a mean-field microkinetic model on r²SCAN+rVV10//rev-vdW-DF2 (worse than guessing on published processes) gives the Cu(acac)2/CH3CH2OH thermal ALD process for Cu on Cu(111) (doses: 10 Pa for 2 s then 100 Pa for 10 s, with 5 s purges, acac: acetylacetonate) (remark: this model missed its lab check; the precursor already loosens a ligand as it lands; the model has no sink for the precursor's carbon, so any that stays limits growth; self-limited growth) a net Cu growth per cycle (100 °C) of 1.6 atoms/nm². HSE06 hybrid DFT predicts that the hydrogen-carbon pair (H_i–C_Si) in zinc-blende Si0.5Ge0.5 (ordered alloy, total magnetic moment 0 μB for q = +1 and 1 μB for q = 0) (remark: the same atoms are lower as another defect; such values missed their lab check) has a relaxation energy (charge +1, from the geometry of charge 0) of 0.12 eV, a Huang Rhys factor (charge +1, from the geometry of charge 0) of 6.3, an effective phonon energy (charge +1, along the +1/0 configuration coordinate) of 20 meV, a relaxation energy (charge 0, from the geometry of charge +1) of 0.09 eV, a Huang Rhys factor (charge 0, from the geometry of charge +1) of 5.4 and an effective phonon energy (charge 0, along the +1/0 configuration coordinate) of 18 meV. LAK on r²SCAN geometries predicts that an O atom (bonded to 1 Ga and 3 Zn; 2.45 Å from the defect) at an O vacancy holding one H (charge +1; as H on metal; the missing O was bonded to 1 Ga and 3 Zn; nearest metals Zn at 1.8 Å, Zn at 1.8 Å, Zn at 2.2 Å, Ga at 2.7 Å and Zn at 3.3 Å) in amorphous In-Ga-Zn oxide (In:Ga:Zn = 1:1:2) (remark: such values missed their lab check; a learned potential made the glass) has a quadrupole coupling C_Q of ¹⁷O of -1.73 MHz. r²SCAN+rVV10//rev-vdW-DF2 gives the reaction AlH2(acac)* → AlH(acac)* + H* on Al/Cu-terminated η2-CuAl(001) (axes b < c < a) (acac: acetylacetonate) (remark: the same calculation in rev-vdW-DF2 missed its lab check) an activation barrier from the adsorbed reactant of 0.67 eV and an energy of the transition state relative to the gas-phase reactant of -2.23 eV.